We ran PBEsol+DMFT on MoSi2-type Zr2Pd in I4/mmm (sheared by +1.5% between the [110] and [001] axes) and found that its largest lasting moment of a d shell in the paramagnet is 0.024 μB, its largest instantaneous moment of a d shell is 0.796 μB and its mass enhancement of the quasiparticles is 1.009.

We ran PBEsol+DMFT on W2IrRh in P4/mmm and found that its largest lasting moment of a d shell in the paramagnet is 0.033 μB, its largest instantaneous moment of a d shell is 1.263 μB and its mass enhancement of the quasiparticles is 1.021.

We ran PBEsol+DMFT on monoclinic Fe9Ge in C2/m (at 20 GPa) and found that its largest lasting moment of a d shell in the paramagnet is 2.080 μB and its largest instantaneous moment of a d shell is 2.454 μB.

When cubic perovskite BaMoO3 (ε = -3% along [111], all other strain components zero) is calculated with PBEsol+DMFT, the largest lasting moment of a d shell in the paramagnet is 0.521 μB, the largest instantaneous moment of a d shell is 1.778 μB and the mass enhancement of the quasiparticles is 1.540.

When hexagonal TiIrGe in P-6m2 is calculated with PBEsol+DMFT, the largest lasting moment of a d shell in the paramagnet is 0.211 μB, the largest instantaneous moment of a d shell is 1.615 μB and the mass enhancement of the quasiparticles is 1.169.

We ran PBEsol+DMFT on tetragonal Hf3Rh2Pt in P4/mmm and found that its largest lasting moment of a d shell in the paramagnet is 0.088 μB, its largest instantaneous moment of a d shell is 1.226 μB and its mass enhancement of the quasiparticles is 1.044.

When L12 PtPd3 is calculated with PBEsol+DMFT, the largest lasting moment of a d shell in the paramagnet is 0.089 μB, the largest instantaneous moment of a d shell is 0.740 μB and the mass enhancement of the quasiparticles is 1.117.

When cubic NbRhSb in F-43m is calculated with PBEsol+DMFT, the largest lasting moment of a d shell in the paramagnet is 0.378 μB, the largest instantaneous moment of a d shell is 1.791 μB and the mass enhancement of the quasiparticles is 1.195.

When MnCoP4 in P2/m is calculated with PBEsol+DMFT, the largest lasting moment of a d shell in the paramagnet is 0.578 μB, the largest instantaneous moment of a d shell is 1.862 μB and the mass enhancement of the quasiparticles is 1.728.

When TlVBr6 in C2/m is calculated with PBEsol+DMFT, the largest lasting moment of a d shell in the paramagnet is 0.134 μB and the largest instantaneous moment of a d shell is 1.683 μB.

We ran PBEsol+DMFT on rhombohedral FeNi5Te6 in R-3 and found that its largest lasting moment of a d shell in the paramagnet is 2.078 μB and its largest instantaneous moment of a d shell is 2.450 μB.

When RuCuAl2 in Cmme is calculated with PBEsol+DMFT, the largest lasting moment of a d shell in the paramagnet is 0.137 μB, the largest instantaneous moment of a d shell is 1.389 μB and the mass enhancement of the quasiparticles is 1.144.

We ran PBEsol+DMFT on rhombohedral VInO3 in R-3 and found that its largest lasting moment of a d shell in the paramagnet is 1.946 μB and its largest instantaneous moment of a d shell is 2.141 μB.

We ran PBEsol+DMFT on tetragonal ordered Hf0.5Ti0.5Au in P4mm (-2.25% biaxial strain parallel to (001)) and found that its largest lasting moment of a d shell in the paramagnet is 0.113 μB, its largest instantaneous moment of a d shell is 1.638 μB and its mass enhancement of the quasiparticles is 1.077.

When trigonal ZrTiNbN3 in P3m1 is calculated with PBEsol+DMFT, the largest lasting moment of a d shell in the paramagnet is 0.078 μB, the largest instantaneous moment of a d shell is 1.600 μB and the mass enhancement of the quasiparticles is 1.109.

When monoclinic ordered Zr0.5Ti0.5Se3 in Pm is calculated with PBEsol+DMFT, the largest lasting moment of a d shell in the paramagnet is 0.065 μB and the largest instantaneous moment of a d shell is 1.503 μB.

When PbSc2RuO6 in R3 (-1% biaxial strain in the (0001) plane) is calculated with PBEsol+DMFT, the largest lasting moment of a d shell in the paramagnet is 1.714 μB and the largest instantaneous moment of a d shell is 2.065 μB.

When Nb2VN3 in Amm2 is calculated with PBEsol+DMFT, the largest lasting moment of a d shell in the paramagnet is 0.072 μB, the largest instantaneous moment of a d shell is 1.677 μB and the mass enhancement of the quasiparticles is 1.133.

When rhombohedral SrNiLiGa in R3m is calculated with PBEsol+DMFT, the largest lasting moment of a d shell in the paramagnet is 0.063 μB, the largest instantaneous moment of a d shell is 0.944 μB and the mass enhancement of the quasiparticles is 1.142.

When tetragonal ZrRhAuZn in I-4m2 is calculated with PBEsol+DMFT, the largest lasting moment of a d shell in the paramagnet is 0.053 μB, the largest instantaneous moment of a d shell is 1.165 μB and the mass enhancement of the quasiparticles is 1.040.

When trigonal Hf2TiTe6 in P-3m1 is calculated with PBEsol+DMFT, the largest lasting moment of a d shell in the paramagnet is 0.044 μB, the largest instantaneous moment of a d shell is 1.451 μB and the mass enhancement of the quasiparticles is 1.049.

When monoclinic Zr2VCN in C2 is calculated with PBEsol+DMFT, the largest lasting moment of a d shell in the paramagnet is 0.226 μB, the largest instantaneous moment of a d shell is 1.811 μB and the mass enhancement of the quasiparticles is 1.169.

When orthorhombic Sc6Co3InGa2 in Cmmm is calculated with PBEsol+DMFT, the largest lasting moment of a d shell in the paramagnet is 0.462 μB, the largest instantaneous moment of a d shell is 1.487 μB and the mass enhancement of the quasiparticles is 1.529.

We ran PBEsol+DMFT on Ru6ZnSi in P4/mmm (on the lattice of Fe6ZnSi) and found that its largest lasting moment of a d shell in the paramagnet is 0.385 μB, its largest instantaneous moment of a d shell is 1.595 μB and its mass enhancement of the quasiparticles is 1.343.